First-principles data

When K2HgSiTe4 (I-42m) (-0.75% uniaxial strain along [001]) is calculated with r²SCAN, the calculated Eg is 1.04 eV.